Calculated properties

We ran LDA on r2SCAN+rVV10 geometries on a free-standing slab model of the anatase (I41/amd) TiO2 (101) surface containing 6 cation layers (p(2×1), clean surfaces, 1 substitutional Zn at Ti sites with 1 O vacancy per 39 Å² cell, dopants in the surface cation layer) (remark: not checked against measurements) and found that its solution energy (taking up wurtzite ZnO and giving off rutile TiO2) is 0.728 eV per Zn and its ΔE_vac(doped) − ΔE_vac(undoped) with ΔE_vac taken as dopant-side face minus far face is -0.15 eV.
When gaseous GeCl(NH2)3 (name: triaminochlorogermane) is calculated with binary-encounter-Bethe (BEB) theory on G0W0 levels//ωB97X-D3(BJ) (remark: this method missed its lab check), the peak value of the total electron ionisation cross-section Q_ion is 14.9 Å².
We ran HSE06 on the (C_O–N_O) defect complex in ZrHfO4 (No. 7) (polar orthorhombic phase, Hf and Zr in alternate (001) planes, charge 0, spin 1/2, on the O site with 2 Hf and 2 Zr at a mean 2.19 Å and the O site with 2 Hf and 2 Zr at a mean 2.19 Å, about C1 symmetry, nucleus: C with 1 N at 1.43 Å, 2 Zr at 2.19 to 2.20 Å and 2 Hf at 2.38 to 2.60 Å, part of the defect and with the most spin) and found that its smallest-magnitude principal component of the carbon-13 HFC tensor is -6.26 MHz, its ¹³C hyperfine tensor eigenvalue with the second-largest absolute value is -8.88 MHz, its largest-magnitude principal value of the ¹³C hyperfine tensor is 142 MHz and its core polarisation term of the ¹³C isotropic HFCC is -57.6 MHz.
When H abstraction from HCOOH* forming HCOO* and H* on Rh(111) functionalized with 1.3 acac per nm² (1.57 nm² cell, acac: acetylacetonate) is calculated with harmonic transition-state theory on optB88-vdW//rev-vdW-DF2 (remark: the same calculation in rev-vdW-DF2 missed its lab check on clean surfaces' barriers; any barrier to entering the layer is left out), the log₁₀ of the reaction probability per gas-surface collision at 300 °C, without blocking by the layer is 0.0.